compound & symmetry & system & theory & remark & result \\
\hline
CoAu$_4$Cu$_3$ & P3m1 & - & PBEsol+DMFT & - & largest paramagnetic-state d-shell local moment at long times 1.662 μB; largest instantaneous d-electron local moment 1.863 μB \\
CsVS$_2$O$_8$ & C2/m & - & r2SCAN & - & net magnetization 0.17 Bohr magnetons per atom \\
GaAlBi2 & Pmm2 & +1.5% biaxial strain in the (001) plane & r2SCAN & doubtful & energy relative to the unstrained structure 2.938 meV per atom \\
Cu2Bi2SnO4SeS & Cmcm & - & r2SCAN & - & formation energy -0.97 eV per atom \\
MgSn$_2$S$_2$Se & I4mm & same cell size and shape as MgPb$_2$S$_2$Se & r2SCAN & - & mean nearest-neighbor separation 2.577 Å; Sn-site bond length averaged over the 6 nearest neighbours 3.004 Å \\
BaMg2LaFe & P4/mmm & -2% biaxial strain in the (001) plane & HSE06 & - & theoretical electronic band gap 0.00 eV \\
ScHfAu$_4$Si$_2$ & Amm2 & -1.6% biaxial strain parallel to (001) & HSE06 & - & average DOS within approximately ±0.2 eV of the Fermi level 0.208 states/eV per atom; energy relative to the unstrained structure 7.370 meV per atom; average in-plane stress (tensile positive) -4.346 GPa \\
Sn2S3Se & Pm & - & r²SCAN+D3(BJ) & - & theoretical electronic band gap 1.35 eV \\
VHfTaS6 & R3 & - & rev-vdW-DF2 & - & atomic volume 19.6 A^3/atom \\
Rh2Cd3 & P-3m1 & - & r2SCAN & - & average DOS within approximately ±0.2 eV of the Fermi level 0.343 states/eV per atom \\
C$_6$H$_7$NSe$_3$ & P2$_1$/m & - & SG4 & - & CBM effective mass 1.93 m_e \\
Zr$_4$Au$_4$AlGa$_3$ & P-43m & +1% strain applied along the [001] axis & HSE06 & - & onset of the high-absorption region (α ≥ 10/μm) 1.291 eV; reflectivity at 589 nm 46.39 %; index of refraction n for 589 nm light 4.907; 589 nm extinction coefficient 1.312; index of refraction n for 193 nm light 1.520; 193 nm extinction coefficient 2.032 \\
NbPt$_7$ & Fm-3m & - & AM05 & - & atomic volume 15.2 A^3/atom \\
CoCu2 & P-3m1 & -1.5% biaxial strain in the (0001) plane & PET-OMat-S (machine-learned potential) & - & atomic volume 11.2 A^3/atom \\
Ba$_2$AlGaSn$_2$H$_2$ & P3m1 & - & r2SCAN & - & formation energy -0.62 eV per atom \\
In3Ga3Al4P6As4 & Cm & - & PET-OMat-S (machine-learned potential) & - & bulk modulus K 66 GPa \\
Ru4PdGa5 & P4/mmm & - & HSE06 & without LO-TO splitting & highest optical phonon frequency at Γ 244 1/cm \\
CaMgZn2Se4 & Imm2 & - & HSE06 & - & energy difference ΔE with respect to the Amm2 ordered configuration 4.526 meV per atom \\
InGa$_5$PSb$_5$ & P3m1 & - & SCAN & doubtful: it includes the strain energy of another functional's geometry & formation energy -0.14 eV per atom \\
Ir8Ni & I4/mmm & - & r2SCAN & - & atomic volume 14.0 A^3/atom \\
CoPt$_4$ & I4/mmm & AFM, alternating (101) planes & r2SCAN & - & average DOS within approximately ±0.4 eV of the Fermi level 1.119 states/eV per atom; max. atomic spin moment m$_s$ 2.142 μB \\
Zn$_3$Cu$_2$O$_5$ & Immm & - & PBEsol & - & formation energy -0.82 eV per atom \\
HfTi3MoTe10 & P3m1 & - & HSE06 & - & theoretical electronic band gap 0.00 eV \\
Ni$_2$Se$_3$ & R-3m & - & r²SCAN+rVV10 & - & theoretical density 6.756 g cm⁻³; mean nearest-neighbor separation 2.345 Å; a-axis lattice constant 3.542 Å; cell length c 48.09 Å; Ni-site bond length averaged over the 6 nearest neighbours 2.373 Å \\